r²SCAN predicts that bismuth solute at the Σ7 CSL symmetric tilt boundary (321)[-111] in fcc copper (0.96 nm² per solute atom) (remark: only its sign was checked against measurements) has a ΔW_sep per solute atom (Rice-Wang), as-cleaved solute site, negative for embrittlement of -1.44 eV and a work of separation with solute minus that without, per area (solute not moved to another surface site after cleavage) of -0.24 J/m2. PBEsol predicts that N at the coincidence-site-lattice interface Rh(111)/bcc Ta(110) (one impurity atom per 0.75 nm², near-coincidence match of 6:5 surface cells, in-plane rotation 19.5°, misfit accommodated by straining the tantalum -0.4% and -2.4%) (remark: the same calculation in r2SCAN missed its lab check; an idealized interface, with no sites tried inside the Ta; the conductor would break within itself first) has a ΔW_sep per solute atom (Rice-Wang), solute on the Ta fracture surface, negative for embrittlement of -0.98 eV. r²SCAN gives Sn on the Al site at the (112)[1-10] symmetric tilt grain boundary in θ-CuAl2 (0.83 nm² per solute atom) (remark: not checked against measurements; the fracture surfaces are metastable) a ΔW_sep per solute atom (Rice-Wang), as-cleaved solute site, negative for embrittlement of -0.57 eV, a work of separation with solute minus that without, per area (solute not moved to another surface site after cleavage) of -0.11 J/m2 and a ΔE_seg,surf vs substitutional site in bulk CuAl2, as-cleaved solute position, negative if bound of -0.85 eV. PBEsol gives NiSi (MnP prototype), (011) twin boundary, B interstitial (0.66 nm² per solute atom) (remark: not checked against measurements) a ΔW_sep per solute atom (Rice-Wang), as-cleaved solute site, negative for embrittlement of -0.98 eV. PBEsol predicts that substitutional C on a Si site at the C54 TiSi2(001)/Si-terminated 3C-SiC(111) coincidence interface (0.59 nm² per solute atom, 3:7 coincidence of surface unit cells, 10.7° in-plane rotation, strain in SiC of 1.6% and 1%, a-axis shortest and c-axis longest) (remark: the same calculation in r2SCAN missed its lab check; an idealized interface, with no sites tried inside the SiC; includes a transfer of charge that parted faces wouldn't have) has a Rice-Wang change in cleavage work per impurity atom (negative when embrittling), impurity left on the SiC side of the cleaved interface of 0.57 eV. RPBE gives Pb at the Σ9 (114)[1-10] symmetric tilt grain boundary in bcc Mo (one solute atom per 0.84 nm²) (remark: only its sign in r2SCAN was checked against measurements) a ΔW_sep per solute atom (Rice-Wang), as-cleaved solute site, negative for embrittlement of -1.72 eV. RPBE gives tantalum solute at the Σ7 CSL symmetric tilt boundary (321)[-111] in fcc iridium (0.83 nm² per solute atom) (remark: only its sign in r2SCAN was checked against measurements) a change in ideal work of separation per segregant atom, Rice-Wang thermodynamic model, segregant at its most favourable site on either fracture surface (negative if embrittling) of -0.16 eV. r²SCAN gives Mo at the Σ3 (112)[1-10] symmetric tilt grain boundary in bcc W (one solute atom per 0.74 nm²) (remark: only its sign was checked against measurements) a change in ideal work of separation per segregant atom, Rice-Wang thermodynamic model, segregant at its most favourable site on either fracture surface (negative if embrittling) of -0.30 eV and a W_sep(segregated) − W_sep(clean), solute at the lowest-energy site on either fracture surface of -0.07 J/m2. PBEsol predicts that Si substituting for Hf at the (101) twin boundary in monoclinic HfO2 (charge 0, one solute atom per 0.82 nm²) (remark: not checked against measurements) has a change in ideal work of separation per segregant atom, Rice-Wang thermodynamic model, segregant at its most favourable site on either fracture surface (negative if embrittling) of -1.10 eV. RPBE predicts that P at the Ir/TaN coincidence phase boundary, (111) plane of Ir against the N-terminated (0001) plane of WC-type TaN (1.02 nm² of interface per solute atom, surface cell ratio 16:13, relative rotation 13.9°, residual TaN strain 2.7% / 2.7%) (remark: the same calculation in r2SCAN missed its lab check; an idealized interface, with no sites tried inside the TaN; the fracture surfaces are metastable) has a ΔW_sep per solute atom (Rice-Wang), solute on the Ir fracture surface, negative for embrittlement of -0.89 eV. PBEsol gives ruthenium at the coincidence-lattice interface of iridium (111) with the aluminum-terminated (0001) face of α-phase Al2O3 (0.77 nm² of interface per solute atom, surface cell ratio 3:1, relative rotation 30°, residual Al2O3 strain -1.1% / -1.1%) (remark: the same calculation in r2SCAN missed its lab check; an idealized interface, with no sites tried inside the Al2O3; the cell's two interfaces act on each other across the thin layer) a ΔW_sep per solute atom (Rice-Wang), solute on the Ir fracture surface, negative for embrittlement of 0.03 eV. RPBE gives In at the coincidence-site interface joining Cu(001) to TiN(001) (0.83 nm² of interface per solute atom, surface cell ratio 13:9, relative rotation 33.7°, residual TiN strain 1.5% / 1.5%) (remark: the same calculation in r2SCAN missed its lab check; an idealized interface, with no sites tried inside the TiN) a Rice-Wang change in cleavage work per impurity atom (negative when embrittling), impurity left on the TiN side of the cleaved interface of 1.05 eV.